Simulation summary

[harmonic transition-state theory on r²SCAN+rVV10//rev-vdW-DF2] the reaction CCHCHCHCCCH2CO* → CH2CCCHCHCHC* + CO* on Rh(211) (remark: the same calculation in rev-vdW-DF2 missed its lab check on barriers; the slab's lower magnetic state isn't used): log10 of the forward rate constant in s⁻¹ (200 °C) = 9.3, log10 of the forward rate constant in s⁻¹ (300 °C) = 10.0, log10 of the forward rate constant in s⁻¹ (400 °C) = 10.5, log10 of the backward rate constant in s⁻¹ (300 °C, per site at unit coverages) = 0.6
[r²SCAN ΔSCF] non-crystalline InGaZnO4, In atom (neighbours O at 2.02, 2.10, 2.16, 2.17 and 2.22 Å; nearest metal Ga at 2.92 Å; 2.42 Å from the defect) at an O vacancy (charge +2; the missing O was bonded to 3 In and 1 Ga; nearest metals Ga at 2.1 Å, In at 2.3 Å, In at 2.4 Å, In at 2.5 Å and Zn at 3.1 Å) (remark: not checked against measurements; a learned potential made the glass; includes a lasting rearrangement of the glass; without the cell's charged background, about 0.2 eV higher per unit of positive charge): core-level In 3d binding-energy shift (relative to its element's mean in the defect-free film) = 0.39 eV
[one-shot HSE06 on r²SCAN+rVV10 orbitals and geometries] a free-standing (111) film of 5 cation layers cut from polar orthorhombic (Pca21) HfO2, polar axis c, 1×2 cell, with 1 × (F⁻ added on the positive face and O replaced by F on the negative face) per 90 Å² cell (remark: not checked against measurements; includes the effect of the field from its faces' net charge): excess energy per surface area (mean of both faces, relative to the crystal and free HF and H2O at 0 K) = 1.030 J/m², energy relative to the bulk monoclinic (P21/c) phase and free HF and H2O at 0 K = 360.6 meV per cation, energy change from the bare film (per pair of charges put on the faces, taking up HF and giving off H2O, negative if favorable) = -3.666 eV
[r²SCAN + Boltzmann transport] Pd2In3 in P-3m1 (remark: this method missed its lab check): phonon-limited resistivity at 295 K (along a) = 7.68 μΩ cm, phonon-limited resistivity at 295 K (along c) = 11.8 μΩ cm, phonon-limited resistivity at 295 K (averaged over directions) = 8.68 μΩ cm
[rev-vdW-DF2] dissociation of adsorbed Al(CH3)Br into Al(CH3)* and Br* on Al-terminated Al3Ti(110) (remark: this method puts whole depositions too far uphill): reaction energy (each species adsorbed separately) = 0.19 eV
[HSE06-D3(BJ)//r²SCAN+rVV10] amorphous AlF3, reaction Al* + 3 F* + SiI4(g) → Al vacancy + AlF2I(g) + SiFI3(g) at a top Al atom (originally bonded to 5 F), 1.39 nm² cell (remark: r2SCAN+rVV10 missed its lab check on which materials etch; one site of one small amorphous model): overall reaction energy per atom removed = 3.77 eV
[RPBE + defect scattering theory] titanium disilicide (TiSi2) in Fddd, off-center P on Ti's site, cell axes in order of increasing length a, b, c (remark: not checked against measurements): residual resistivity in the dilute limit (averaged over directions) = 29.8 μΩ cm per at.%
[ωB97M-V without VV10//ωB97X-D3(BJ)] gaseous MoMe(CO)2, name: dicarbonyl(methyl)molybdenum (remark: not checked against measurements): mean static electronic polarizability = 13.6 Å³
[r²SCAN+rVV10] bare Si(001)-2×1, gain peak (mostly the Ge-H stretch of GeH bonded to B, Ge and two Si) in the infrared difference spectrum (after less before, reacting groups only, field normal to the surface, 20 cm-1 line width) of the step BH3(g) → BH2* + H* (at the two atoms of one dimer (bare Ge and bare Ge)), simulation cell of 2.4 nm² (remark: the product may have lower forms): harmonic wavenumber = 2010 cm-1
[rev-vdW-DF2] α-cristobalite SiO2(101) slab bearing 4.9 single silanols (≡Si-OH) per square nanometer of surface, band of the O-H stretch of weakly hydrogen-bonded OH bonded to Si (2 modes per cell) at the reacting site before the step O-H* + SiMe2(NMe2)2 → O-SiMe2(NMe2)* + HNMe2, simulation cell of 1.6 nm²: mean length of the stretching bonds = 0.981 Å
[r²SCAN+rVV10] monoclinic (P21/c) HfO2 with La on 12.5% of the cation sites and compensating vacancies on 3.12% of the O sites, with the dopants clustered on neighbouring sites, variable-cell relaxation to zero stress, Hf28La4O62 supercell: density = 9.535 g/cm³, effective polar phonon frequency = 295 cm-1
[CCSD(T)//ωB97X-D3(BJ)] gas-phase dissociative ionization e⁻ + InMe3(CO) → InMe2(CO) + CH3⁺ + 2 e⁻ (remark: not checked against measurements): thermochemical threshold energy at 0 K = 12.59 eV
[r²SCAN+rVV10] single CO molecule on a suspended graphene membrane with a nanopore left by one missing six-membered ring and 6 oxygen atoms replacing the rim carbons, activated complex for permeation: O-C bond length in the molecule = 1.133 Å, widening of the opening (mean in-plane move of the nearest atoms away from the guest) = 0.01 Å, largest displacement of an atom of the sheet = 0.01 Å, deformation energy of the sheet = 0.00 eV, net spin moment = 0.00 μB
[r²SCAN-D4//ωB97X-D3(BJ)] gaseous FeCpH(CO)2, name: dicarbonyl(cyclopentadienyl)hydridoiron (remark: not checked against measurements; the double hybrid and the other functionals disagree): adiabatic electron affinity = 0.34 eV
[PBEsol + Boltzmann transport with a constant mean free path] Zr5Pb3Si in P63/mcm, after r2SCAN structural relaxation (remark: the same calculation in r2SCAN missed its lab check; the mean Hall coefficient's sign depends on the scattering that is assumed): ordinary weak-field Hall coefficient at 295 K (negative if electron-like) (field along a) = -0.350 ×10⁻¹⁰ m³/C, ordinary weak-field Hall coefficient at 295 K (negative if electron-like) (field along c) = 6.29 ×10⁻¹⁰ m³/C, ordinary weak-field Hall coefficient at 295 K (negative if electron-like) (averaged over directions) = 1.86 ×10⁻¹⁰ m³/C
[RPBE-D3//r²SCAN+rVV10] ZnEt2 adsorbed on bare rutile SnO2(110), molecular adsorption, coverage 0.78 nm⁻² (remark: not checked against measurements; the gap nearly closes, so it's sensitive to the cell and method; depends on the slab's thickness; at best metastable, as a reacted form is lower in r2SCAN+rVV10): adsorption energy (negative if bound) = -1.09 eV
[one-shot HSE06 on r²SCAN+rVV10 orbitals and geometries] unsupported 8-cation-layer (111) slab cleaved from ferroelectric o-ZrO2 (Pca21), polar c axis, 4 O replaced with F (2 F per O) on each face of a 46 Å² surface cell (remark: not checked against measurements; the k-mesh can miss a band edge): ionisation energy (polarization's positive face) = 8.14 eV, ionisation energy (polarization's negative face) = 10.03 eV, electron affinity (polarization's positive face) = 3.90 eV, electron affinity (polarization's negative face) = 5.79 eV, calculated band gap (counting any surface states) = 4.24 eV
[r²SCAN-D4//ωB97X-D3(BJ)] the product complex of the gas-phase protolysis Rh(CH2CHCH2)3 + H2O2 → Rh(CH2CHCH2)2(OOH) + CH3CHCH2, singlet (remark: not checked against measurements): enthalpy at 298 K relative to the separated reactants = -23.9 kJ/mol
[LAK with a full core hole on r²SCAN geometries] amorphous In-Ga-Zn-O (In:Ga:Zn = 1:3:2), mean spectrum of 8 random O atoms, undefected host, quenched structure no. 2, broadening width 1 eV, energies corrected to reproduce the experimental peak in ZnO (remark: such values missed their lab check; a learned potential made the glass): onset of the O K-edge absorption (where the cross-section reaches 0.25 Mb) = 532.40 eV, centroid of the O K-edge absorption (over 528 to 548 eV) = 538.57 eV, peak energy of the O K-edge absorption (the only peak) = 534.6 eV
[RPBE] calcium monosilicide (CaSi) in Cmcm, off-center N on Si's site (remark: not checked against measurements): formation energy relative to that of N's most stable site (extreme Ca-rich limit, where a native defect costs no energy) = 0.24 eV, formation energy relative to that of N's most stable site (extreme Si-rich limit, where a native defect costs no energy) = 2.47 eV, formation energy relative to that of N's most stable site (chemical potentials midway between their two extremes) = 1.36 eV
[rev-vdW-DF2 with HSE06 band edges] cubic La2O3 in Ia-3, Ge on La's site, on the 8a site with 6 O neighbours at a mean 2.45 Å, with the pure elements as reservoirs (remark: not checked against measurements): formation energy with Fermi level in mid gap = 6.20 eV, most stable charge with Fermi level in mid gap = 1 e
[r²SCAN+rVV10] In/Ta co-substituted Pca2₁ Hf0.5Zr0.5O2 (In on 3.12% of cation sites, Ta on 3.12% of cation sites), stress-free, one Hf15Zr15InTaO64 SQS, monodomain, 1 = long axis, 3 = polarization direction with fluorite as the nonpolar reference (remark: not checked against measurements): elastic constant C44 = 92 GPa, elastic constant C55 = 92 GPa, elastic constant C66 = 132 GPa
[PBE0-D3(BJ)/SMD//B3LYP-D4] H3O⁺-promoted acid hydrolysis of the Si–N bond at the SiF2-NH unit of the silicon nitride model ring SiF2NH(SiH2NH)2 in water, 3 additional explicit H₂O, etchant at 1 mol L⁻¹, associative reaction path (remark: this method missed its lab check): Gibbs energy of the product complex relative to the separated reactants (25 °C) = -50.8 kJ/mol
[DFT-r2SCAN] Al segregated at the Σ9 (114)[1-10] symmetric tilt grain boundary in fcc Ir, substitutional at an Ir site 2.7 Å from the GB plane, one solute per 1.25 nm² (remark: this method missed its lab check): segregation energy from a substitutional site in bulk Ir (negative if bound) = -0.21 eV